Computed values

Calculations on the cesium cobalt chromium fluoride CsCoCrF₆ (space group C2/m) with r²SCAN+U yield a me* of 2.40 m_e.
Calculations on YbGa intermetallic (space group Pm3̄m) with r2SCAN meta-GGA yield a 5d-projected electron count per Yb site in the occupied bands of 1.8, an EF-referenced center of mass of the occupied Yb 5d partial DOS of -3.13 eV, a 4f-projected electron count per Yb site in the occupied bands of 13.7, an EF-referenced center of mass of the occupied Yb 4f partial DOS of -0.39 eV, a 4s-projected electron count per Ga site in the occupied bands of 1.0 and an EF-referenced center of mass of the occupied Ga 4s partial DOS of -6.20 eV.